{"formula": "Zr₂Al₂O₇ glass", "case": "one He atom, TS geometry, bottleneck site of one supercell, within a ring formed by 3 Al, 1 Zr and 4 O atoms, centred 1.66 Å from the closest atom of the undistorted network, shortest contact He···O = 1.97 Å", "xc": "r2SCAN+rVV10", "remark": "a learned potential made the glass", "QTAIM charge of He [e]": -0.06, "maximum displacement magnitude among the glass matrix atoms [Å]": 0.32, "strain energy E_strain of the host glass [eV]": 0.31}
{"formula": "H-free amorphous silicon oxycarbide with 9 at.% C (Si₄₂C₁₀O₆₄ model)", "case": "one He atom, at one cell's lowest site, centred 2.97 Å from the nearest atom of the undisturbed glass, closest contacts He to O 2.98 Å and He to O 3.07 Å, at rest", "xc": "r2SCAN+rVV10", "remark": "the glass is a bond-switching model", "QTAIM charge of He [e]": -0.01, "maximum displacement magnitude among the glass matrix atoms [Å]": 0.01, "strain energy E_strain of the host glass [eV]": 0.00}
{"formula": "amorphous carbon-doped silicon oxide (SiCOH) with a methyl/Si molar ratio of unity (represented by Si₂₂C₂₂O₃₃H₆₆)", "case": "one He atom, transition state with closest guest–host pair He···H at 2.20 Å, in one cell's bottleneck centred 1.33 Å from the nearest atom of the glass without the guest", "xc": "r2SCAN+rVV10", "remark": "the glass is a bond-switching model", "QTAIM charge of He [e]": -0.02, "maximum displacement magnitude among the glass matrix atoms [Å]": 1.15, "strain energy E_strain of the host glass [eV]": 0.09}
{"formula": "BPSG with an atomic ratio B:P:Si = 3:2:14 (modeled as Si₂₈B₆P₄O₇₅)", "case": "one He atom, static structure, most stable location in one simulation box, center-to-nearest-atom distance in undisturbed glass: 2.92 Å, shortest contact: He···O 2.94 Å", "xc": "r2SCAN+rVV10", "remark": "the glass is a bond-switching model", "QTAIM charge of He [e]": -0.01, "maximum displacement magnitude among the glass matrix atoms [Å]": 0.02, "strain energy E_strain of the host glass [eV]": 0.00}
{"formula": "amorphous SiO2", "case": "one He atom, at one cell's lowest site, centred 3.07 Å from the nearest atom of the undisturbed glass, closest contact He to O 3.07 Å, at rest", "xc": "r2SCAN+rVV10", "remark": "a learned potential made the glass", "QTAIM charge of He [e]": 0.00, "maximum displacement magnitude among the glass matrix atoms [Å]": 0.01, "strain energy E_strain of the host glass [eV]": 0.00}
{"formula": "HfO₂ glass", "case": "one He atom, static structure, most stable location in one simulation box, center-to-nearest-atom distance in undisturbed glass: 2.13 Å, shortest contact: He···O 2.24 Å", "xc": "r2SCAN+rVV10", "remark": "a learned potential made the glass", "QTAIM charge of He [e]": -0.04, "maximum displacement magnitude among the glass matrix atoms [Å]": 0.13, "strain energy E_strain of the host glass [eV]": 0.06}
{"formula": "amorphous Nb2O5", "case": "one He atom, at one cell's lowest site, centred 2.77 Å from the nearest atom of the undisturbed glass, closest contact He to O 2.80 Å, at rest", "xc": "r2SCAN+rVV10", "remark": "a learned potential made the glass", "QTAIM charge of He [e]": -0.01, "maximum displacement magnitude among the glass matrix atoms [Å]": 0.03, "strain energy E_strain of the host glass [eV]": 0.00}
{"formula": "GaAs", "sg": "F-43m", "case": "interstitial He at the intrinsic stacking fault on (111), charge 0", "xc": "r2SCAN (VASP)", "Bader charge on He at the most stable fault site [e]": -0.1, "minimum He–Ga separation for the most stable site within the fault [Å]": 2.612, "Bader charge of He far from the fault [e]": -0.1, "minimum He–Ga distance far from the fault plane [Å]": 2.500, "relaxation volume at a bulk-like site far from the fault plane [Å3]": 4.2}
{"formula": "Si₃N₄ glass", "case": "one He atom, static structure, most stable location in one simulation box, center-to-nearest-atom distance in undisturbed glass: 2.7 Å, shortest contact: He···N 2.72 Å", "xc": "r2SCAN+rVV10", "remark": "a learned potential made the glass", "QTAIM charge of He [e]": -0.03, "maximum displacement magnitude among the glass matrix atoms [Å]": 0.03, "strain energy E_strain of the host glass [eV]": 0.00}
{"formula": "organosilicate glass (SiCOH) with 25% of the bridging O atoms replaced by CH₂ (Si₃₂C₁₆O₄₈H₃₂ supercell)", "case": "one He atom, guest at the saddle point in one glass model's migration bottleneck, inside a ring with 7 Si and 7 O members, centred 2.46 Å from the nearest atom before gas insertion, tightest contact He to O 2.52 Å", "xc": "r2SCAN+rVV10", "remark": "the glass is a bond-switching model", "QTAIM charge of He [e]": -0.01, "maximum displacement magnitude among the glass matrix atoms [Å]": 0.07, "strain energy E_strain of the host glass [eV]": 0.01}
{"formula": "SiN:H (amorphous, H content 20 at.%, model Si₄₄N₆₂H₂₆)", "case": "one He atom, transition structure at the bottleneck site of one cell, centred 1.69 Å from the nearest atom of the original gas-free glass, encircled by 10 Si and 10 N ring atoms, nearest contact helium to hydrogen at 1.94 Å", "xc": "r2SCAN+rVV10", "remark": "the glass is a bond-switching model", "QTAIM charge of He [e]": -0.03, "maximum displacement magnitude among the glass matrix atoms [Å]": 0.28, "strain energy E_strain of the host glass [eV]": 0.06}
{"formula": "hydrogenated amorphous carbon (a-C:H) with 36% H (modelled as C96H54)", "case": "one He atom, at one cell's bottleneck, in a ring of 26 C atoms, centred 1.47 Å from the nearest atom of the undisturbed glass, closest contact He to H 1.81 Å, at the transition state", "xc": "r2SCAN+rVV10", "remark": "the glass is a bond-switching model", "QTAIM charge of He [e]": -0.03, "maximum displacement magnitude among the glass matrix atoms [Å]": 0.39, "strain energy E_strain of the host glass [eV]": 0.09}
{"formula": "amorphous sp²-bonded BN", "case": "one He atom, at one cell's lowest site, centred 3.14 Å from the nearest atom of the undisturbed glass, closest contact He to B 3.14 Å, at rest", "xc": "r2SCAN+rVV10", "remark": "the glass is a bond-switching model", "QTAIM charge of He [e]": -0.01, "maximum displacement magnitude among the glass matrix atoms [Å]": 0.01, "strain energy E_strain of the host glass [eV]": 0.00}
{"formula": "HfAl₂O₅ glass", "case": "one He atom, TS geometry, bottleneck site of one supercell, within a ring formed by 4 Al, 2 Hf and 6 O atoms, centred 1.83 Å from the closest atom of the undistorted network, shortest contact He···O = 2.07 Å", "xc": "r2SCAN+rVV10", "remark": "a learned potential made the glass", "QTAIM charge of He [e]": -0.04, "maximum displacement magnitude among the glass matrix atoms [Å]": 0.45, "strain energy E_strain of the host glass [eV]": 0.31}
{"formula": "Ge", "sg": "Fd-3m", "case": "interstitial He at the intrinsic stacking fault on (111), charge 0", "xc": "r2SCAN (VASP)", "Bader charge on He at the most stable fault site [e]": -0.1, "minimum He–Ge separation for the most stable site within the fault [Å]": 2.662, "Bader charge of He far from the fault [e]": -0.1, "minimum He–Ge distance far from the fault plane [Å]": 2.507, "relaxation volume at a bulk-like site far from the fault plane [Å3]": 4.2}
{"formula": "7 at.% F-doped silica glass (SiOF) modeled as Si₃₆F₈O₆₈", "case": "one He atom, guest at the saddle point in one glass model's migration bottleneck, inside a ring with 7 Si and 7 O members, centred 2.1 Å from the nearest atom before gas insertion, tightest contact He to O 2.37 Å", "xc": "r2SCAN+rVV10", "remark": "the glass is a bond-switching model", "QTAIM charge of He [e]": -0.01, "maximum displacement magnitude among the glass matrix atoms [Å]": 0.33, "strain energy E_strain of the host glass [eV]": 0.07}
{"formula": "cubic Si", "sg": "Fd3̄m", "case": "brittle cleavage on a (111) plane containing an interstitial helium layer, He coverage 1.95 atoms nm⁻² or 1 per 4 primitive 1×1 cells of the plane, no net cell charge, cut through a 2.36 Å interlayer gap, He embedded in the bulk before separation", "xc": "r²SCAN", "net Bader charge of helium [e]": -0.09, "d_min(He-Si) [Å]": 2.396, "dilation normal to the plane of the sheet [Å]": 0.04}
{"formula": "hydrogenated amorphous SiC with 42 atomic percent hydrogen (simulated as Si₄₀C₄₄H₆₀)", "case": "one He atom, transition state with closest guest–host pair He···H at 2.04 Å, in one cell's bottleneck centred 1.22 Å from the nearest atom of the glass without the guest", "xc": "r2SCAN+rVV10", "remark": "the glass is a bond-switching model", "QTAIM charge of He [e]": -0.03, "maximum displacement magnitude among the glass matrix atoms [Å]": 0.99, "strain energy E_strain of the host glass [eV]": 0.09}
{"formula": "hydrogenated amorphous silicon carbonitride (SiCN:H) with 39% H (modelled as Si36N22C28H54)", "case": "one He atom, at one cell's bottleneck, centred 1.96 Å from the nearest atom of the undisturbed glass, closest contact He to H 2.09 Å, at the transition state", "xc": "r2SCAN+rVV10", "remark": "the glass is a bond-switching model", "QTAIM charge of He [e]": -0.02, "maximum displacement magnitude among the glass matrix atoms [Å]": 0.25, "strain energy E_strain of the host glass [eV]": 0.01}
{"formula": "organosilicate glass (SiCOH) with CH3/Si = 2/3 (Si₂₇C₁₈O₄₅H₅₄ model)", "case": "one He atom, static structure, most stable location in one simulation box, center-to-nearest-atom distance in undisturbed glass: 2.35 Å, shortest contact: He···H 2.47 Å", "xc": "r2SCAN+rVV10", "remark": "the glass is a bond-switching model", "QTAIM charge of He [e]": -0.01, "maximum displacement magnitude among the glass matrix atoms [Å]": 0.12, "strain energy E_strain of the host glass [eV]": 0.00}
{"formula": "cubic Al", "sg": "Fm3̄m", "case": "brittle cleavage on a (111) plane containing an interstitial helium layer, He at the cleaved surface after relaxation, He areal density 3.63 nm⁻², i.e. 1 per 4 in-plane primitive cells, uncharged cell, interlayer spacing 2.30 Å at the cut", "xc": "r²SCAN", "remark": "the guest has left the surface", "net Bader charge of helium [e]": 0.00}
{"formula": "orthorhombic NiSi", "sg": "Pnma", "case": "interstitial helium diffusion, helium substitutes for and ejects a lattice silicon atom during migration, bottleneck saddle for 3D percolation, 2 Ni and 1 Si around He, host Si pushed off the lattice sites", "xc": "r²SCAN", "net Bader charge of helium [e]": -0.11, "QTAIM atomic basin volume of He [Å3]": 4.2}
{"formula": "amorphous SiBCN with 8 at.% H (Si₂₈B₂₄N₅₄C₈H₁₀ model)", "case": "one He atom, TS at the diffusion bottleneck of one supercell, ring containing 8 Si, 3 B and 11 N, centred 1.95 Å from the nearest atom of the undistorted network, closest approach He···H 1.99 Å", "xc": "r2SCAN+rVV10", "remark": "the glass is a bond-switching model", "QTAIM charge of He [e]": -0.02, "maximum displacement magnitude among the glass matrix atoms [Å]": 0.08, "strain energy E_strain of the host glass [eV]": 0.02}
{"formula": "AlN glass", "case": "one He atom, static structure, most stable location in one simulation box, center-to-nearest-atom distance in undisturbed glass: 2.09 Å, shortest contact: He···Al 2.13 Å", "xc": "r2SCAN+rVV10", "remark": "a learned potential made the glass", "QTAIM charge of He [e]": -0.07, "maximum displacement magnitude among the glass matrix atoms [Å]": 0.06, "strain energy E_strain of the host glass [eV]": 0.03}
{"formula": "cubic Ir", "sg": "Fm3̄m", "case": "interstitial helium atom, additional low-lying site, He in 3-fold Ir coordination, offset by 1.62 Å from the nearest unrelaxed Ir position", "xc": "r²SCAN", "net Bader charge of helium [e]": -0.09, "QTAIM atomic basin volume of He [Å3]": 2.8}
{"formula": "amorphous SiOCN with 11 at.% H (Si₄₀O₄₀N₁₈C₁₀H₁₄ model)", "case": "one He atom, TS at the diffusion bottleneck of one supercell, ring containing 9 Si, 6 N and 3 O, centred 1.66 Å from the nearest atom of the undistorted network, closest approach He···H 1.85 Å", "xc": "r2SCAN+rVV10", "remark": "the glass is a bond-switching model", "QTAIM charge of He [e]": -0.02, "maximum displacement magnitude among the glass matrix atoms [Å]": 0.25, "strain energy E_strain of the host glass [eV]": 0.03}
{"formula": "HfSiO₄ glass", "case": "one He atom, static structure, most stable location in one simulation box, center-to-nearest-atom distance in undisturbed glass: 3.15 Å, shortest contact: He···O 3.15 Å", "xc": "r2SCAN+rVV10", "remark": "a learned potential made the glass", "QTAIM charge of He [e]": -0.01, "maximum displacement magnitude among the glass matrix atoms [Å]": 0.02, "strain energy E_strain of the host glass [eV]": 0.00}
{"formula": "ZrO₂ glass", "case": "one He atom, static structure, most stable location in one simulation box, center-to-nearest-atom distance in undisturbed glass: 2.38 Å, shortest contact: He···O 2.45 Å", "xc": "r2SCAN+rVV10", "remark": "a learned potential made the glass", "QTAIM charge of He [e]": -0.03, "maximum displacement magnitude among the glass matrix atoms [Å]": 0.07, "strain energy E_strain of the host glass [eV]": 0.02}
{"formula": "InGaZnO₄ glass", "case": "one He atom, TS geometry, bottleneck site of one supercell, within a ring formed by 2 Ga, 2 Zn and 4 O atoms, centred 1.26 Å from the closest atom of the undistorted network, shortest contact He···O = 2.07 Å", "xc": "r2SCAN+rVV10", "remark": "a learned potential made the glass; bonds of the glass change; the energy may include a settling of the glass", "QTAIM charge of He [e]": -0.04, "maximum displacement magnitude among the glass matrix atoms [Å]": 1.74, "strain energy E_strain of the host glass [eV]": 0.83}
{"formula": "hexagonal SiC", "sg": "P6₃mc", "case": "interstitial helium atom at a (0001) triple Shockley fault (3SSF) with (5,3) stacking, 4H stacking, Zhdanov indices ordered towards the Si face, total charge 0 e", "xc": "r2SCAN (VASP)", "net Bader charge on He at the most stable site in or next to the fault [e]": -0.1, "d_min(He–Si) at the lowest-energy site in or beside the fault [Å]": 2.009, "Bader charge of He far from the fault [e]": -0.1, "minimum He–Si distance far from the fault plane [Å]": 2.010, "relaxation volume at a bulk-like site far from the fault plane [Å3]": 3.4}
{"formula": "Re", "sg": "P63/mmc", "case": "interstitial He at the I2 stacking fault on (0001)", "xc": "r²SCAN", "Bader charge on He at the most stable fault site [e]": -0.12, "nearest-neighbour distance of He at the lowest-energy site in the fault [Å]": 1.998, "Bader charge of He far from the fault [e]": -0.14, "shortest bond length of He in the bulk-like region away from the fault [Å]": 1.811, "relaxation volume at a bulk-like site far from the fault plane [Å3]": 5.5}
{"formula": "TiO₂ glass", "case": "one He atom, guest at the saddle point in one glass model's migration bottleneck, inside a ring with 5 Ti and 5 O members, centred 1.73 Å from the nearest atom before gas insertion, tightest contact He to O 2.04 Å", "xc": "r2SCAN+rVV10", "remark": "a learned potential made the glass", "QTAIM charge of He [e]": -0.04, "maximum displacement magnitude among the glass matrix atoms [Å]": 0.31, "strain energy E_strain of the host glass [eV]": 0.34}